Computed values

La2NiZn in Amm2, #38 by r²SCAN+SOC → density of states within about 0.2 eV of the Fermi level 0.886 states/eV per atom, mean Fermi velocity 2.474 10⁵ m/s
VOsPt2 in P4/mmm, #123 by r2SCAN → density of states within about 0.2 eV of the Fermi level 0.671 states/eV per atom, mean Fermi velocity 4.778 10⁵ m/s, spin polarisation near the Fermi level 33.37 %, largest spin moment on one atom 1.068 μB
α-VIr in Cmmm, -1.5% uniaxial strain along [100] by WC (remark: doubtful: the average over energy may be far from the value at the Fermi level itself, and can even change the other way) → density of states within about 0.2 eV of the Fermi level 0.635 states/eV per atom
Pd5Zn2Cu in I4/mmm, #139 by HSE06 (remark: doubtful) → density of states within about 0.2 eV of the Fermi level 0.217 states/eV per atom
TiTa2W3 in Amm2 by PBEsol → density of states within about 0.2 eV of the Fermi level 0.933 states/eV per atom, shear modulus (Hill average) 86.48 GPa, Young's modulus (Hill average) 231.6 GPa, Drude plasma energy (mean over directions) 6.402 eV, resistivity times mean free path, ρλ (mean over directions) 6.745 10⁻¹⁶ Ω m², Poisson's ratio (Hill average) 0.339
SrPdRuGe2 in I-4m2, #119, in the unit cell of SrNiRuGe2 by r2SCAN → density of states within about 0.2 eV of the Fermi level 0.286 states/eV per atom, Drude plasma energy (mean over directions) 3.863 eV, Drude plasma energy (in the basal plane) 3.470 eV, Drude plasma energy (along c) 4.549 eV, resistivity times mean free path, ρλ (mean over directions) 21.17 10⁻¹⁶ Ω m², resistivity times mean free path, ρλ (in the basal plane) 24.37 10⁻¹⁶ Ω m²
corundum-type vanadium sesquioxide in R-3c, #167 by LDA → density of states within about 0.2 eV of the Fermi level 0.716 states/eV per atom, spin polarisation near the Fermi level 56.32 %, largest spin moment on one atom 1.288 μB [lab value: ordered moment = 1.2 μB (for V)]
Ti3Mo5 in P4mm by LDA (remark: doubtful) → density of states within about 0.2 eV of the Fermi level 0.987 states/eV per atom
MnCu2Ga in P4/mmm, #123 by PBEsol (remark: not the ground state) → density of states within about 0.2 eV of the Fermi level 0.582 states/eV per atom, mean Fermi velocity 3.224 10⁵ m/s, spin polarisation near the Fermi level -49.24 %, shear modulus (Hill average) 67.56 GPa, Young's modulus (Hill average) 176.0 GPa, elastic constant C11 191.5 GPa
Zr2CoNi in P21/m, #11, -1% (001) biaxial strain by r2SCAN → density of states within about 0.2 eV of the Fermi level 0.823 states/eV per atom, energy relative to the unstrained cell 1.661 meV/atom, mean in-plane stress, positive in tension -1.589 GPa
LaPd4Zn in Cmmm by SCAN+rVV10 → density of states within about 0.2 eV of the Fermi level 0.353 states/eV per atom
TaMoCSe2 in P3m1, #156 by rVV10 → density of states within about 0.2 eV of the Fermi level 0.433 states/eV per atom, shear modulus (Hill average) 40.78 GPa, Young's modulus (Hill average) 102.4 GPa, elastic constant C11 211.0 GPa, elastic constant C12 60.56 GPa, elastic constant C13 26.12 GPa
Nb2Pt in I4/mcm, #140, +1.6% biaxial strain parallel to (001), zero out-of-plane strain by r2SCAN → density of states within about 0.2 eV of the Fermi level 0.865 states/eV per atom, energy relative to the unstrained cell 14.15 meV/atom, mean in-plane stress, positive in tension 7.757 GPa
YNiCuSi2 in I-4m2, #119 by WC → density of states within about 0.2 eV of the Fermi level 0.387 states/eV per atom
AgNi2Cu3 in P6/mmm, #191 by WC → density of states within about 0.2 eV of the Fermi level 0.685 states/eV per atom
Hf2Si in I4/mcm, -2% uniaxial strain along [110] by r²SCAN+SOC → density of states within about 0.2 eV of the Fermi level 0.366 states/eV per atom, energy relative to the unstrained cell 5.840 meV/atom, uniaxial stress, positive in tension -5.081 GPa